{"compound": "O4 Sb1 Y1", "space_group": "P2_1/c", "method": "GGA-PBEsol", "low-frequency dielectric constant": 21.2}
{"compound": "Mg5 S1 Se4", "space_group": "I4/mmm", "system": "+1.5% isotropic strain within the (001) plane", "method": "BLYP", "average volume per atom [Å3/atom]": 21.8}
{"compound": "intermetallic PtCuAl", "space_group": "Ama2", "method": "r²SCAN", "electronic density of states near the Fermi level (within about 0.2 eV) [states/eV per atom]": 0.320, "orientationally averaged unscreened plasma frequency [eV]": 7.097, "orientation-averaged ρλ product [10⁻¹⁶ Ω m²]": 8.878}
{"compound": "intermetallic Ta3Pt4Cu", "space_group": "Pmmm", "method": "r²SCAN", "min. optical phonon freq. at Γ (imag. as negative) [1/cm]": 52.05}